Simulation summary

[HfF₃(OH)(H₂O)₂] in aqueous solution, octahedral, singlet by B3LYP-D4/C-PCM with no outer waters -> d_min(Hf–F) 1.980 Å, longest bonded Hf–F distance 2.008 Å, Hf–O(hydroxo) bond length 1.994 Å, Hf–O distance to the aqua ligand 2.289 Å
[HfF₇]³⁻ anion in water, capped trigonal prismatic, singlet by B3LYP-D4/C-PCM with no outer waters -> d_min(Hf–F) 2.085 Å, longest bonded Hf–F distance 2.115 Å